First-principles data

Crystal, Case, Method, Remark, "ΔEB(O 1s, initial state) with respect to the pristine-film O average [eV]", Initial-state O 1s core-level binding energy shift relative to the same atom in the defect-free structure [eV]
amorphous phase of InGaZnO4 (3 K/ps quench), "O atom (bonded to 1 In and 3 Zn; 3.03 Å from the defect) at an O vacancy holding one H (charge -1; as H on metal; the missing O was bonded to 2 In and 1 Zn; nearest metals Zn at 1.4 Å, Ga at 1.5 Å, In at 2.4 Å, Zn at 2.9 Å and Zn at 3.5 Å)", r²SCAN, "not checked against measurements; a learned potential made the glass; metals trap two of the electrons, and in HSE06 such forms are almost never as stable as charge +1; without the cell's charged background, about 0.2 eV higher per unit of positive charge; with the core hole its sign may differ", -0.14, 0.15
amorphous Ga2O3 (a-Ga2O3), "O atom (of a hydroxyl; neighbours Ga at 1.84 Å (which has 4 O), Ga at 1.87 Å (5 O); H at 1.006 Å; 1.01 Å from the defect) at interstitial H (charge +1; as a hydroxyl; nearest metals Ga at 2.3 Å, Ga at 2.4 Å, Ga at 2.4 Å, Ga at 2.8 Å and Ga at 3.0 Å)", r²SCAN, "not checked against measurements; a learned potential made the glass; without the cell's charged background, about 0.2 eV higher per unit of positive charge; with the core hole its sign may differ", 0.80, 1.78
amorphous In-Ga-Zn oxide (In:Ga:Zn = 2:3:1), "O atom (bonded to 3 Ga; 2.87 Å from the defect) at an O vacancy (charge +2; the missing O was bonded to 1 In, 2 Ga and 1 Zn; nearest metals Ga at 1.9 Å, Ga at 2.2 Å, Zn at 2.3 Å, In at 2.7 Å and Ga at 3.0 Å)", r²SCAN, "not checked against measurements; a learned potential made the glass; without the cell's charged background, about 0.2 eV higher per unit of positive charge; with the core hole its sign may differ", 0.26, -0.23
amorphous InGaZnO_x (In/Ga/Zn molar ratio 3/1/2), "O atom (bonded to 3 In; 3.13 Å from the defect) at an O vacancy holding two H (charge 0; as two H on metals; the missing O was bonded to 2 In, 1 Ga and 1 Zn; nearest metals In at 2.1 Å, In at 2.1 Å, Ga at 2.3 Å, Zn at 2.8 Å and Ga at 3.3 Å)", r²SCAN, not checked against measurements; a learned potential made the glass; includes a lasting rearrangement of the glass; with the core hole its sign may differ, -0.87, 0.01
In-Zn-O in the amorphous phase (In:Zn at. ratio 1:5), "O atom (bonded to 4 Zn; 3.06 Å from the defect) at interstitial H (charge -1; as a hydroxyl; nearest metals Zn at 2.4 Å, Zn at 2.5 Å, Zn at 2.5 Å, Zn at 2.6 Å and Zn at 2.7 Å)", r²SCAN, "not checked against measurements; a learned potential made the glass; metals trap two of the electrons, and in HSE06 such forms are almost never as stable as charge +1; includes a lasting rearrangement of the glass; without the cell's charged background, about 0.2 eV higher per unit of positive charge; with the core hole its sign may differ", -0.32, 0.03
amorphous InGaZnO_x (In/Ga/Zn molar ratio 4/2/3), "O atom (bonded to 1 In and 2 Zn; to 1 In and 3 Zn without the defect; 3.29 Å from the defect) at interstitial H (charge -1; as a hydroxyl; nearest metals Ga at 2.4 Å, Zn at 2.6 Å, Zn at 2.8 Å, In at 2.9 Å and Ga at 3.0 Å)", r²SCAN, "not checked against measurements; a learned potential made the glass; metals trap two of the electrons, and in HSE06 such forms are almost never as stable as charge +1; without the cell's charged background, about 0.2 eV higher per unit of positive charge; with the core hole its sign may differ", -0.47, -0.77
amorphous InGaZnO_x (In/Ga/Zn molar ratio 2/1/1), "O atom (bonded to 2 In and 2 Zn; to 2 In and 1 Zn without the defect; 2.94 Å from the defect) at an O vacancy (charge 0; the missing O was bonded to 2 In and 1 Ga; nearest metals Ga at 1.6 Å, In at 1.9 Å, In at 2.6 Å, Zn at 2.7 Å and Zn at 2.9 Å)", r²SCAN, not checked against measurements; a learned potential made the glass; with the core hole its sign may differ, -0.11, 0.05